{"formula": "free-standing (111) slab of polar orthorhombic (Pca21) Hf0.5Zr0.5O2 with 5 cation layers", "case": "polar direction c, Hf/Zr/Hf/Zr plane sequence, each surface loses 4 O per 45 Å² cell and gains 2 F per O lost", "xc": "one-shot HSE06 on r2SCAN+rVV10 orbitals and geometries", "remark": "not checked against measurements", "shift in bulk-based ionization potential from the bare-slab value (averaged over both surfaces) [eV]": 1.48}
{"formula": "antipolar Pbca HfO2 (100) slab in vacuum (6 cation layers)", "case": "planes indexed using lattice constants 10.0, 5.2, 5.0 Å, after adsorption of 1 HF on each face of the 26 Å² cell", "xc": "HSE06 on r2SCAN+rVV10 geometries", "remark": "not checked against measurements; the bare film is only metastable; sensitive to the arrangement of H", "shift in bulk-based ionization potential from the bare-slab value (averaged over both surfaces) [eV]": 0.49}